formula & symmetry & system & theory & remark & result & observed \\
\hline
As$_{3}$Ca$_{4}$PPd$_{4}$ & Fmm2, No. 42 & - & PBEsol & - & formation energy per atom -0.98 eV per atom & - \\
CN$_{2}$NbTi$_{2}$(110) surface & I4mm, No. 107 & slab thickness = 8.6 Å & PET-OMat-S (machine-learned potential) & - & specific surface energy 1.14 J/m^2 & - \\
CaLa$_{5}$Mg$_{4}$(110) surface & P4/mmm, No. 123 & slab thickness = 5.6 Å & HSE06 & doubtful: it includes the strain energy of another functional's geometry & specific surface energy 0.74 J/m^2 & - \\
Mo$_{3}$Te$_{8}$W & Pm, No. 6 & - & OFR2 & doubtful: it includes the strain energy of another functional's geometry & formation energy per atom -0.25 eV per atom & - \\
CGe$_{4}$Sn & Cm, No. 8 & - & LAK & - & D(E) averaged from about 0.4 eV below to about 0.4 eV above E$_{F}$ 0.093 states/eV per atom & - \\
Nb$_{3}$S$_{6}$Sn & P6$_{3}$22, No. 182 & neutral S$_{Sn}$, 40-atom supercell & r²SCAN & - & D(E) averaged from about 0.4 eV below to about 0.4 eV above E$_{F}$ 0.429 states/eV per atom & - \\
Sn2Ge7C3 & Cm & Si substituting for C (site 2 of 3), 1 in 9 & PBEsol & doubtful: it relaxed to a cell whose proportions differ from the given one's by over 8% & D(E) averaged from about 0.4 eV below to about 0.4 eV above E$_{F}$ 0.100 states/eV per atom & - \\
Al$_{5}$FeGaY$_{2}$ & I4mm, No. 107 & - & PBEsol & - & D(E) averaged from about 0.4 eV below to about 0.4 eV above E$_{F}$ 0.524 states/eV per atom; MCA energy (positive for easy-axis anisotropy) 0.001 meV per atom; MAE density (easy axis if positive) 0.006 MJ/m³; ΔH$_{mix}$ relative to Y$_{2}$FeGa$_{6}$ (Fm$\bar{3}$m) and Y$_{2}$FeAl$_{6}$ (Fm$\bar{3}$m) 1.415 meV per atom & - \\
tetragonal yttrium niobate(001) surface & - & slab thickness = 5.4 Å & PBEsol & - & valence band maximum below the vacuum level 7.28 eV & - \\
ScSe$_{7}$Y$_{4}$ & Cm, No. 8 & - & r2SCAN+D3(BJ)-ATM & - & D(E) averaged from about 0.4 eV below to about 0.4 eV above E$_{F}$ 0.220 states/eV per atom & - \\
BaMnP2Se8 & P-3 & (10-10) surface, 10.5 Å film & PBEsol & - & net spin moment 0.25 μ_B/atom & - \\
Fr$_{2}$I$_{6}$Th(10$\bar{1}$0) surface & P$\bar{3}$m1, No. 164 & slab thickness = 21.8 Å & MS2 & doubtful: it includes the strain energy of another functional's geometry & specific surface energy 0.06 J/m^2 & - \\
HgTe$_{2}$Zn & I$\bar{4}$2d, No. 122 & - & PET-OMat-S (machine-learned potential) & - & compression modulus 37 GPa & - \\
CuPSe & Pnma, No. 62 & - & PET-OMat-S (machine-learned potential) & - & formation energy per atom -0.14 eV per atom & - \\
CdPb$_{2}$SnTe$_{4}$(11$\bar{2}$0) surface & R3m, No. 160 & slab thickness = 8.9 Å & r²SCAN & - & valence band maximum below the vacuum level 4.82 eV & - \\
ScNbO$_{4}$ (scandium niobate) & I4$_{1}$/a, No. 88 & - & PBEsol & - & V/N 10.8 Å^3/atom & - \\
AsGaIn$_{4}$P$_{4}$ & I$\bar{4}$m2, No. 119 & - & PBEsol & - & compression modulus 67 GPa & - \\
W2RuPt & I4/mmm & (100) surface, 7.8 Å film & rev-vdW-DF2 & doubtful: it includes the strain energy of another functional's geometry & specific surface energy 3.54 J/m^2 & - \\
Al$_{3}$OsU$_{2}$ & P6$_{3}$/mmc, No. 194 & - & HSE06 & - & D(E) averaged from about 0.4 eV below to about 0.4 eV above E$_{F}$ 0.508 states/eV per atom; spin polarization near E$_{F}$ 44.16 %; largest atomic spin magnetic moment 2.391 μB & - \\
GeO$_{4}$Si & Pmmm, No. 47 & - & G0W0+BSE & - & BSE refractive index at 589 nm 1.791 & - \\
GaAl4As2Sb3 & Cm & - & PBEsol & - & V/N 26.4 Å^3/atom & - \\
CdMg$_{2}$Se$_{4}$Zn(100) surface & I$\bar{4}$2m, No. 121 & slab thickness = 11.8 Å & r²SCAN & - & valence band maximum below the vacuum level 6.24 eV & - \\
F$_{3}$O$_{3}$TeTl$_{3}$ & R3, No. 146 & In$_{Tl}$ (next to 3 F and 3 O), 1/9 substitution & DD-r2SCANH & - & calculated maximum gap around the Fermi energy 2.939 eV; calculated energy gap between occupied and unoccupied states 2.939 eV & - \\
Ir2AuZn3 & P4/mmm & (110) surface, 8.7 Å film & LDA & doubtful: it includes the strain energy of another functional's geometry & specific surface energy 1.98 J/m^2 & - \\
Hf$_{2}$MgNi$_{9}$ & P4/mmm, No. 123 & W$_{Hf}$, 1/8 substitution & r²SCAN & - & D(E) averaged from about 0.4 eV below to about 0.4 eV above E$_{F}$ 0.471 states/eV per atom; spin polarization near E$_{F}$ -39.46 %; total spin moment per cell 3.49 μB; largest atomic spin magnetic moment 0.469 μB & - \\
Ag$_{3}$BaIn & - & (100)-cut slab, thickness ≈ 8 Å, Cu substituted for the outermost Ag & HSEsol+SOC & - & D(E) averaged from about 0.2 eV below to about 0.2 eV above E$_{F}$ 0.430 states/eV per atom & - \\
Ga$_{9}$La$_{3}$Mg$_{2}$ & C2/m, No. 12 & - & r²SCAN & - & D(E) averaged from about 0.4 eV below to about 0.4 eV above E$_{F}$ 0.340 states/eV per atom & - \\
CaIrMg$_{4}$ & Pmma, No. 51 & neutral Ir$_{Mg}$ (site 1 of 3), 24-site supercell, all Δμ = 0 relative to the elemental phases & mBEEF & doubtful: it includes the strain energy of another functional's geometry & defect formation energy 0.53 eV & - \\
HfCl$_{4}$ (hafnium tetrachloride) & P2/c, No. 13 & - & LDA & doubtful: it includes the strain energy of another functional's geometry & formation energy per atom -2.03 eV per atom & formation enthalpy -991 kJ/mol \\
C$_{3}$Ge$_{3}$Si$_{4}$Sn$_{2}$ & Pm, No. 6 & neutral V$_{Si}$ (site 3 of 4), 24-atom supercell & AM05 & - & D(E) averaged from about 0.4 eV below to about 0.4 eV above E$_{F}$ 0.254 states/eV per atom & - \\
Cu$_{6}$Ga$_{6}$Y & C2/m, No. 12 & neutral V$_{Cu}$ (site 2 of 2), 26-site supercell, all Δμ = 0 relative to the elemental phases & SOGGA11 & doubtful: it includes the strain energy of another functional's geometry & defect formation energy 0.25 eV & - \\
AuInPd$_{2}$Sn$_{2}$ & - & (10$\bar{1}$0)-cut slab, ~12 Å thick, indexed on the ordered crystal's axes, outermost Sn replaced by Bi & HSE06 & - & calculated bandgap 0.00 eV & - \\